Calculated properties

amorphous In-Zn oxide (In:Zn = 5:1), In atom (bonded to 6 O; 2.44 Å from the defect) at an O vacancy holding one H (charge +1; as H on metal; the missing O was bonded to 4 In; nearest metals In at 2.0 Å, In at 2.4 Å, In at 2.4 Å, In at 2.9 Å and In at 3.4 Å) | HSE06 on r²SCAN geometries (remark: such values missed their lab check, which had only other elements; a learned potential made the glass) | quadrupole coupling C_Q of ¹¹⁵In: 184 MHz
O vacancy adjacent to the Ge(001)/GeO2 interface in model 2, 1.5 Å into the Ge from interface 1, total charge 0, reaction: Ge-Ge + H2O → Ge-OH + H-Ge | r²SCAN + transition-state theory with a kT/h prefactor (remark: one path at one site in one model; not checked against measurements) | log10 of the zero-point-corrected forward rate per second (at 125 °C): -11.6 | log10 of the zero-point-corrected forward rate per second (at 400 °C): -1.3
diamond (C), substitutional Sn impurity paired with a native C interstitial, in its lowest form at each charge | DD-r²SCAN (remark: depends on the cell's size; the spin is unsure) | transition level above valence band (+1/0): 1.15 eV | pressure coefficient of the transition level's height above the valence band (+1/0): 4 meV/GPa | pressure coefficient of the transition level's depth below the conduction band (+1/0): 2 meV/GPa
a-In-Ga-Sn-O (In:Ga:Sn = 1:1:1) containing an H_i defect, charge -1, with H bonded to Sn at 1.75 Å, In at 2.41 Å, and 2.35 Å from the nearest O | r²SCAN (remark: a learned potential made the glass; this method's wavenumbers just missed their lab check) | highest harmonic wavenumber of H: 1733 cm-1 | Bader charge of H: -0.37 e
zinc-blende AlAs [F-43m], interstitial F, charge -1, no free-carrier scattering, 1e20 defects/cm³ | HSE06 (partly with r²SCAN force constants) + T-matrix and Boltzmann transport (remark: the same calculation in r2SCAN missed its lab check on dopants that give free carriers; the defect's scattering is probably a little low) | lattice thermal conductivity at 300 K (free paths limited by boundaries to 20 nm): 7.12 W/(m K) | lattice thermal conductivity at 300 K (free paths limited by boundaries to 100 nm): 15.2 W/(m K) | lattice thermal conductivity at 300 K (free paths limited by boundaries to 1000 nm): 29.0 W/(m K)
amorphous HfO2 after 0.8 per nm² O-to-2 Cl replacements on the bare surface, recoil ejection of Cl from the surface, kick along the outward normal to the Cl atom, which has 2 Cl-Hf bonds to the surface and lies 0.44 Å below the highest atom, 1.19 nm² cell at 0 K | r²SCAN molecular dynamics (remark: not checked against measurements; the fragment may still share charge with the slab where its flight was stopped; a learned potential made the glass) | threshold recoil energy: 6.97 eV | ratio of the threshold recoil energy to the frozen-atom removal energy: 1.21
amorphous Ga-Zn oxide (Ga:Zn = 1:5), Zn atom (bonded to 4 O; 2.70 Å from the defect) at interstitial H (charge -1; as H on metal; nearest metals Zn at 1.5 Å, Zn at 2.0 Å, Zn at 2.7 Å, Zn at 2.8 Å and Zn at 3.0 Å) | LAK on r²SCAN geometries (remark: such values missed their lab check; a learned potential made the glass; usually not the lowest form at this charge) | quadrupole coupling C_Q of ⁶⁷Zn: 16.7 MHz
hydroxylated α-Al2O3(0001) surface with 15.3 bridging OH groups per nm², band of the C-C stretch of CH3 bonded to C (mixed with the C-C stretch of C bonded to three C and Ru; skeletal bend at Ru bonded to six C and O; the lower in wavenumber of 2 such; one mode per cell) at the reacting site after the step Ru(dmbd)(CO)3 → Ru(dmbd)(CO)2* + CO (dmbd = 2,3-dimethylbutadiene), 1.4 nm² cell | rev-vdW-DF2 (remark: the product may have lower forms) | mean length of the stretching bonds: 1.504 Å
N vacancy plus H close to the interface between Si3N4 and a polar face of Al0.25Ga0.75N, 1.2 Å into the amorphous Si3N4 from interface 1, the metal face, (0001), of Al0.25Ga0.75N against Si3N4 | HSE (remark: one site in one model; not checked against measurements) | binding energy (positive if bound) relative to a free H atom (charge +1 before and after): 2.07 eV | binding energy (positive if bound) relative to a free H atom (charge 0 before and after): 2.95 eV | binding energy (positive if bound) relative to a free H atom (Fermi level at the CBM of Al0.25Ga0.75N): 2.37 eV
aqueous cleavage of the Si-O bond of Si(OH)3-OC(O)CH3 (a cluster model of deposited SiO2) by water, 3 further explicit waters, in pure water, associative path | ωB97M-V/SMD//B3LYP-D4 (remark: this method missed its lab check; rough, as its top isn't a saddle) | Gibbs energy barrier at 25 °C (largest rise from the reactants or any minimum reached first): 46.6 kJ/mol | log10 of the Eyring rate per bond in s⁻¹ (25 °C, in pure water): 4.6
clean (110) facet of NiAl, ordered monolayer of the sulfonic acid C8H18O3S (R-SO3H → RSO3* + ½ H2, R = octyl), 4.33 molecules per nm², 1 per cell | r²SCAN+rVV10 on rev-vdW-DF2 geometries (remark: this kind of calculation missed its lab check; such changes were mostly too negative) | change in work function on coating: -1.52 eV
originally bare VN(100) in which 6.0 N per nm² were replaced by 3 Cl apiece, 0.67 nm² cell | r²SCAN+rVV10 (remark: a rebuilt layer, which a real surface needn't reach; its electronic state is in doubt) | number of broken back bonds in the cell: 7
a-Ga2O3, O atom (of a hydroxyl; neighbours Ga at 1.91 Å (which has 4 O), Ga at 2.05 Å (6 O), Ga at 2.30 Å (6 O); H at 0.976 Å; 0.98 Å from the defect) at interstitial H (charge +1; as a hydroxyl; nearest metals Ga at 2.3 Å, Ga at 2.4 Å, Ga at 2.7 Å, Ga at 2.7 Å and Ga at 3.0 Å), 1 eV broadening, energy scale calibrated to ZnO's measured peak | LAK with a full core hole on r²SCAN geometries (remark: such values missed their lab check; a learned potential made the glass) | onset of the O K-edge absorption (where the cross-section reaches 0.25 Mb): 534.43 eV | centroid of the O K-edge absorption (over 528 to 548 eV): 539.72 eV | peak energy of the O K-edge absorption (1st of 2 peaks): 536.2 eV | peak energy of the O K-edge absorption (2nd of 2 peaks): 540.8 eV
amorphous In-Ga-Zn oxide (In:Ga:Zn = 1:3:2), O atom (of a hydroxyl; neighbours Zn at 1.91 Å (which has 4 O), Zn at 2.01 Å (4 O), Zn at 2.09 Å (5 O); H at 0.993 Å; 0.99 Å from the defect) at interstitial H (charge +1; as a hydroxyl; nearest metals Ga at 2.3 Å, Zn at 2.4 Å, Zn at 2.4 Å, Ga at 2.7 Å and Zn at 2.7 Å) | r²SCAN ΔSCF (remark: a learned potential made the glass; without the cell's charged background, about 0.2 eV higher per unit of positive charge) | core-level O 1s binding-energy shift (relative to its element's mean in the defect-free film): 0.58 eV
NH3-assisted aqueous H2O2 oxidation of Si-H in the Si(OSiH3)(SiH3)2-H model cluster of native silicon oxide, 3 further explicit waters, etchant at 1 mol/L, its parts already together, multistep oxidation | ωB97M-V/C-PCM//B3LYP-D4 (remark: this method missed its lab check; the change with temperature is unreliable; probably too high, as this functional overestimates saddles with a long O-O bond) | log10 of the Eyring rate per bond in s⁻¹ (80 °C, 1 mol/L of preassociated etchant): -1.1
the aqueous cleavage of the Si-N bond of SiF3-NHSiH3 (a cluster model of silicon nitride) by HF, 2 further explicit waters, etchant at 1 mol/L, associative path | LC-ωPBE-D3(BJ)/SMD//B3LYP-D4 (remark: this method missed its lab check; the change with temperature is unreliable; rough, as its top isn't a saddle; ωB97M-V's Si-N barriers are far below those from measured etch rates) | log10 of the Eyring rate per bond in s⁻¹ (80 °C, 1 mol/L of etchant): 5.9